Simulation summary

## rhombohedral AgSiP in R3m, #160
r2SCAN results
energy of formation: -0.06 eV/atom